Computed values

GW (G0W0@PBE) predicts that SiO₂ (P6₄22) has a calculated band gap of 8.58 eV. Experimentally, SiO2 (amorphous, fused silica) has a band gap of 9.0 eV (298 K).
DFT (PBEsol) predicts that YInSi₂O₇ (C2) ([001] axis strained uniaxially by -3%) has a calculated band gap of 3.40 eV.
HSE06@PBE predicts that CsKS (F4̄3m) has a calculated band gap of 3.02 eV.
DFT (PBEsol) predicts that VNbO5 (Pm) (+0.8% biaxial strain in the (001) plane) has a calculated band gap of 0.88 eV.
PW91 gives SnPbGe₂Si₁₆ (Pm) ((001) biaxial strain, ε = +4.5%) a calculated band gap of 0.00 eV.
PW91+SOC gives purple gold (AuAl₂) (lattice parameters set to AuGa₂ values) a calculated band gap of 0.00 eV. Measurements on unstrained AuAl2 (Fm-3m) find a band gap of 0 eV (a metal, no gap).
GFN1-xTB (tight binding) gives GeSi₂N₄ (Pm) ([100] axis strained uniaxially by +3%) a calculated band gap of 3.60 eV.
HSE06 hybrid DFT gives a sheet of TlGaSSe a calculated band gap of 1.86 eV.